DFT results

We ran r²SCAN+rVV10 on Fe5AsN4 (P1, #1) and found that its formation energy is -0.13 eV/atom.

When MnBiCsCl6 (P312, #149) is calculated with r²SCAN+U+rVV10, the theoretical energy gap is 4.10 eV.

When a (10-10)-oriented surface of ordered ZrSb0.5P0.5 (P63/mmc, #194) is calculated with DFT-r2SCAN, the surface energy σ is 1.24 J/m2.

When Ga2BiO5 (P21/c, #14) is calculated with r²SCAN+rVV10, the formation energy is -1.74 eV/atom.

When Mn6LiO12 (P2/m, #10) is calculated with DFT-HSE06 (remark: the magnetic order is undecided), the net magnetic moment μ is 0.37 μB per atom.

When InNbHf2 (P4/mmm, #123) is calculated with DFT-r2SCAN, the formation energy is -0.19 eV/atom.

When TcCa6O8 (Fm-3m, #225) is calculated with DFT-r2SCAN, the cell volume per atom is 14.1 Å³/atom.

When YCoCH (P42/mmc, #131) is calculated with DFT-r2SCAN, the net magnetic moment μ is 0.00 μB per atom.

When ScYB2O6 (P-1, #2) is calculated with DFT-r2SCAN, the bulk modulus K is 178 GPa.

When Hf3CrN3 (P4/mmm, #123) is calculated with DFT-r2SCAN, the bulk modulus K is 260 GPa.

When WTa3 (P4/mmm, #123) is calculated with DFT-r2SCAN, the formation energy is -0.06 eV/atom.

When K4Cr4Te7Se (R3m) is calculated with r²SCAN+rVV10 fit to orders, Monte Carlo, the TC (energy-mapping method) is 381 K.